Computed values

Task: estimate the PET-OMat-S+D3(BJ) (machine-learned potential) result for a (010) slab of BaC₂ (No. 15) (film 9.4 angstroms in thickness).
Answer: specific surface energy 0.71 J/m2

Q: What does PBEsol give for the (100) surface of ScNbSi (P4/nmm) (5.8 Å film)?
A: The specific surface energy is 2.18 J/m2.

Task: estimate the BEEF-vdW result for the (100) surface of YRu2Ge2 (I4/mmm) (6.3 Å film) (remark: doubtful: it includes the strain energy of another functional's geometry).
Answer: specific surface energy 1.86 J/m2

Q: What does PBEsol give for a (100) slab of Zr₅TiC₆ (No. 12) (film 13.8 angstroms in thickness)?
A: The specific surface energy is 1.74 J/m2.